## bixbyite indium sesquioxide (Ia-3), Ag_In, charge -1, spin 1/2, on the In site with 6 O at a mean 2.19 Å, about C2 symmetry, nucleus: In with 6 O at 2.15 to 2.23 Å, 3.34 Å from the atom with the most spin, mean of 2 alike
PBEsol on HSE06 geometries results
quadrupole coupling eQVzz/h of ¹¹⁵In: -99.8 MHz
net spin on the atom (in its Voronoi cell): -0.001 electrons

## interstitial Cs in amorphous Si2N2O, charge +1, mean over cells
PBEsol on r²SCAN geometries results
remark: not checked against measurements; a learned potential made the glass; the guest binds to a flaw of the glass in some cells; the glass settles at the lowest site, which raises the barrier; a lower path may be missing
barrier to migrate 10 Å from its lowest site: 6.86 eV